First-principles data

At the N12 level, Ga<sub>2</sub>Te<sub>5</sub> (Cmc2<sub>1</sub>, No. 36) (remark: doubtful) shows a conduction-band effective mass of 0.32 m_0.
According to r2SCAN, Cr5Au3 (P4/mmm) (remark: doubtful: it relaxed to a cell whose proportions differ from the given one's by over 8%) has a density of states N(E) averaged over approximately E<sub>F</sub> ± 0.2 eV of 0.519 states/eV per atom, a spin polarisation in the vicinity of the Fermi level of -12.28 %, a stiffness matrix element C11 of 96.40 GPa, a stiffness matrix element C12 of 114.6 GPa, a stiffness matrix element C13 of 96.71 GPa and a stiffness matrix element C33 of 164.2 GPa.
According to PBEsol, WNb<sub>3</sub>C<sub>2</sub>N<sub>2</sub> (P3m1, No. 156) has a volume per atom of 10.7 Å3/atom.
According to MACE-MPA-0 (machine-learned potential), TiAu<sub>3</sub> (Pm-3m, No. 221) (remark: without LO-TO splitting) has an ω<sub>max</sub>(Γ) of 117 cm⁻¹.
At the PBEsol level, WCoSi (F-43m, No. 216) shows a lowest optical-branch frequency at the BZ center (negative for an imaginary mode) of 251.3 cm⁻¹.
At the r2SCAN level, LaCoRhPt<sub>3</sub> (Imma, No. 74) (remark: not the ground state) shows a bulk modulus of 167 GPa.
According to GFN1-xTB (tight binding), Sn<sub>2</sub>Si<sub>5</sub>C<sub>6</sub>Ge (R3m, No. 160) (under 5 GPa) has a volume per atom of 12.7 Å3/atom.
At the HSE06 level, Ni<sub>2</sub>AuAl<sub>4</sub> (R-3m, No. 166) (remark: doubtful: it includes the strain energy of another functional's geometry) shows a heat of formation of -0.41 eV/atom.